{"compound": "hafnium silicate", "space_group": "Cmmm, #65", "method": "PBEsol", "bulk modulus B0 [GPa]": 259}
{"compound": "Zn2SnGeO6", "space_group": "R3, #146", "system": "(10-10) plane strained biaxially by +1.6%", "method": "rigid-ion Morse (force field)", "energy relative to the unstrained structure [meV/atom]": 6.284, "avg. in-plane stress (+ = tension) [GPa]": 6.035}
{"compound": "ZrTiNb2N4", "space_group": "R3m, #160", "system": "(0001) plane strained biaxially by +1%", "method": "PBEsol", "D(E) averaged from about 0.2 eV below to about 0.2 eV above EF [states/eV per atom]": 0.392, "energy relative to the unstrained structure [meV/atom]": 2.913, "avg. in-plane stress (+ = tension) [GPa]": 4.578}
{"compound": "ordered Sn0.5Si0.5O2", "space_group": "P2, #3", "system": "+3% [100] uniaxial strain, lateral dimensions fixed", "method": "PBEsol", "calculated Eg^dir [eV]": 2.084}
{"compound": "Cu3CoNi2P3", "space_group": "Amm2, #38", "method": "PET-OMat-S (machine-learned potential)", "GH [GPa]": 35.45, "VRH-averaged elastic modulus E [GPa]": 99.29}
{"compound": "Ni2AgInBi", "space_group": "P3m1", "method": "SevenNet-0 (machine-learned potential)", "bulk modulus B0 [GPa]": 87}
{"compound": "V3B4", "space_group": "Immm", "system": "+0.8% biaxial strain in the (001) plane", "method": "optB88-vdW", "D(E) averaged from about 0.2 eV below to about 0.2 eV above EF [states/eV per atom]": 0.438, "energy relative to the unstrained structure [meV/atom]": 2.089, "avg. in-plane stress (+ = tension) [GPa]": 4.980}
{"compound": "ordered Sn0.5Ge0.5Se", "space_group": "P21/m, #11", "system": "Pm ordered phase, 0% dissimilar pairs", "method": "PBE", "calculated VBM–CBM gap [eV]": 0.50}
{"compound": "ordered Ge0.5Si0.5O2", "space_group": "I-4, #82", "method": "HSE06@PBE", "calculated VBM–CBM gap [eV]": 6.71}
{"compound": "Al2NP", "space_group": "P3m1", "system": "+0.5% biaxial strain in the (0001) plane", "method": "PBEsol", "lowest Γ-point phonon frequency excluding acoustic modes (imaginary reported as negative) [cm-1]": 146.7}
{"compound": "TaNbW5Mo", "space_group": "R3m", "system": "+1.6% biaxial strain in the (0001) plane", "method": "r2SCAN", "unit cell dimension a [Å]": 4.597, "c [Å]": 21.84, "mass density [g/cc]": 16.06, "mean nearest-neighbor separation [Å]": 2.703, "shortest Nb–X distance (X in the first shell) [Å]": 2.727, "largest Nb–ligand distance in the first coordination shell [Å]": 2.825}
{"compound": "Hf2ZrCr2N5", "space_group": "R3m, #160", "system": "under biaxial strain of +1.5% in the (0001) plane, other dimensions fixed", "method": "TPSS", "magnetization M [μB per atom]": 0.48}
{"compound": "Cs2LiSbCl6", "space_group": "I4/mmm, #139", "method": "PBEsol", "atomic volume [Å³/atom]": 28.1}
{"compound": "vacancy-ordered double perovskite rubidium hexabromoplatinate", "method": "PBEsol", "GH [GPa]": 7.09, "VRH-averaged elastic modulus E [GPa]": 18.10, "elastic constant C11 [GPa]": 20.29, "elastic constant C12 [GPa]": 10.07, "elastic constant C44 [GPa]": 8.83}
{"compound": "ZnSiBi2", "space_group": "P4/mmm", "method": "LDA", "D(E) averaged from about 0.2 eV below to about 0.2 eV above EF [states/eV per atom]": 0.494}
{"compound": "TaPbSe2", "space_group": "P-6m2, #187", "system": "under uniaxial strain of -3% in the [11-20] direction", "method": "PBE", "D(E) averaged from about 0.2 eV below to about 0.2 eV above EF [states/eV per atom]": 0.367, "Fermi velocity averaged over the Fermi surface [10⁵ m/s]": 5.069, "uniaxial tensile stress (negative in compression) [GPa]": -3.825}